CoPtNi2 (I4/mmm) by DFT-PBEsol => formation energy per atom -0.05 eV atom⁻¹